Computed values

We ran r2SCAN on r2SCAN+rVV10 geometries on a surface Ru atom (bonded to 9 Ru, and to B and Cl of the adsorbate; 0.1 Å above the adsorbate-free surface's top heavy atom; one of 3 alike) beside intact adsorbed BCl3 on bare (0001)-oriented ruthenium surface (coverage 0.99 per nm²) (remark: at best metastable, as a reacted form is lower) and found that its net Bader charge of the ruthenium atom in the ground state is 0.07 e and its QTAIM charge of Ru in the presence of the core hole, including the hole's charge is -0.22 e.